Calculated properties

compound & space group & method & result \\
\hline
UO3 & P63/mmc & r²SCAN+D4 & Eb (indirect exciton, incl. ionic screening) 0.0288 eV; Eb (lowest exciton, electronic + ionic screening) 0.0288 eV; radius of the lowest excitonic state with phonon screening 5.6 Å; relative lowering of the ground-state exciton binding energy by lattice polarization 86 %; phonon energy ħω below which 90% of the lattice screening arises 96 meV \\
CsAs4O6Cl & No. 191 & r²SCAN+rVV10 & Eb (indirect exciton, incl. ionic screening) 0.3159 eV; Eb (lowest exciton, electronic + ionic screening) 0.3159 eV; radius of the lowest excitonic state with phonon screening 3.9 Å; relative lowering of the ground-state exciton binding energy by lattice polarization 43 %; phonon energy ħω below which 90% of the lattice screening arises 88 meV \\
PbI2 & Fd-3m & r²SCAN+rVV10 & Eb (indirect exciton, incl. ionic screening) 0.0838 eV; Eb (lowest exciton, electronic + ionic screening) 0.0838 eV; radius of the lowest excitonic state with phonon screening 8.9 Å; phonon energy ħω below which 90% of the lattice screening arises 15 meV; relative lowering of the ground-state exciton binding energy by lattice polarization 47 % \\